1. GaAs, Os<sub>Ga</sub>, most stable geometry for each charge state: DFT-r2SCAN (remark: the spin is unsure) V<sub>rel</sub> (q = -1, E<sub>F</sub> = VBM) -0.6 Å³, trace of the relaxation volume tensor for q = -1, E<sub>F</sub> at the CBM -18.4 Å³, gradient of formation energy against tensile biaxial strain, (001) plane, charge -1, p-type limit (E<sub>F</sub> at VBM) 3 meV/%, rate of change of the formation energy with uniaxial-stress tensile strain along [110], q = -1, Fermi energy at the valence band edge, lowest value over orientations -17 meV/%, formation energy change per unit tensile strain under [110] uniaxial stress, highest value over orientations, q = -1, E<sub>F</sub> at the valence band maximum 21 meV/%
2. C in No. 227, V<sub>C</sub>–Mg<sub>C</sub> center, most stable geometry for each charge state: DFT-HSE06 (remark: the spin is unsure) Ω<sub>rel</sub> at q = 0 6.1 Å³, formation energy sensitivity to equibiaxial tensile strain in the (001) plane for the defect with charge 0, ∂E<sub>form</sub>/∂ε -315 meV/%, rate of change of the formation energy with uniaxial-stress tensile strain along [110], q = 0, lowest value over orientations -190 meV/%, rate of change of the formation energy with uniaxial-stress tensile strain along [110], q = 0, highest value over orientations -122 meV/%
3. β-Ga<sub>2</sub>O<sub>3</sub> in No. 12, S<sub>O</sub>–C<sub>O</sub> center, most stable geometry for each charge state: DD-r2SCAN (remark: not checked against measurements) Ω<sub>rel</sub> at q = 0 15.6 Å³, formation energy sensitivity to equibiaxial tensile strain in the (001) plane for the defect with charge 0, ∂E<sub>form</sub>/∂ε -409 meV/%, strain coefficient of the formation energy for uniaxial stress along [100], tension positive, charge state q = 0 -113 meV/%
4. TiSi<sub>2</sub> in No. 63, Ar bound to the Si vacancy, lowest-energy Si site, Ar coordinated by 4 Ti and 8 Si: DFT-r2SCAN (remark: rough, from a coarse k-mesh) relaxation volume 14.9 Å³
5. wurtzite GaN in P63mc, Be on Ga's site next to Si on Ga's site, in its lowest form at each charge: DFT-HSE06 (remark: not checked against measurements) Ω<sub>rel</sub> at q = 0 -12.5 Å³, formation energy sensitivity to equibiaxial tensile strain in the (001) plane for the defect with charge 0, ∂E<sub>form</sub>/∂ε 255 meV/%, rate of change of the formation energy with uniaxial-stress tensile strain along [100], q = 0, lowest value over orientations 83 meV/%, rate of change of the formation energy with uniaxial-stress tensile strain along [100], q = 0, highest value over orientations 88 meV/%
6. zinc-blende ZnS in F-43m, Ag on Zn's site next to interstitial H, in its lowest form at each charge: DD-r2SCAN (remark: the pair may not be bound; not checked against measurements) V<sub>rel</sub> (q = -2, E<sub>F</sub> = VBM) 12.9 Å³, trace of the relaxation volume tensor for q = -2, E<sub>F</sub> at the CBM -6.9 Å³, (dE_f/dε_∥)_min over orientations, (001) biaxial strain, tension positive, q = -2, E<sub>F</sub> = E<sub>VBM</sub> -52 meV/%, largest (most positive) strain derivative of the formation energy among defect orientations, (001) biaxial tension, charge state -2, Fermi level at the valence band maximum -50 meV/%, rate of change of the formation energy with uniaxial-stress tensile strain along [110], q = -2, Fermi energy at the valence band edge, lowest value over orientations -39 meV/%, formation energy change per unit tensile strain under [110] uniaxial stress, highest value over orientations, q = -2, E<sub>F</sub> at the valence band maximum -12 meV/%
7. GaSb, H<sub>i</sub>–Ga<sub>Sb</sub> center, most stable geometry for each charge state: DFT-r2SCAN (remark: not checked against measurements) V<sub>rel</sub> (q = -1, E<sub>F</sub> = VBM) 1.2 Å³, trace of the relaxation volume tensor for q = -1, E<sub>F</sub> at the CBM -21.4 Å³, gradient of formation energy against tensile biaxial strain, (001) plane, charge -1, p-type limit (E<sub>F</sub> at VBM) -4 meV/%, rate of change of the formation energy with uniaxial-stress tensile strain along [110], q = -1, Fermi energy at the valence band edge, lowest value over orientations -8 meV/%, formation energy change per unit tensile strain under [110] uniaxial stress, highest value over orientations, q = -1, E<sub>F</sub> at the valence band maximum 4 meV/%
8. V<sub>2</sub>N in No. 162, O<sub>i</sub>, alternative low-energy site, O kicks out a host N atom and occupies its site, coordinated by 6 V and 1 N, 0.17 Å from the nearest ideal N position, with host N displaced off-lattice: DFT-r2SCAN (remark: rough, from a coarse k-mesh) relaxation volume 4.5 Å³